Computed values

HfTiB4 (space group P6/mmm) by r2SCAN => ρ$_{0}$ × λ (∥ c) 29.47 10⁻¹⁶ Ω m²
Cd$_{6}$MgSe$_{3}$Te$_{4}$ (space group R3m) by PBEsol => polycrystalline shear modulus in the Voigt-Reuss-Hill approximation 14.18 GPa, Young's modulus (Voigt–Reuss–Hill average) 38.42 GPa, elastic constant C$_{11}$ 67.07 GPa, elastic constant C$_{12}$ 34.25 GPa, elastic constant C$_{13}$ 30.84 GPa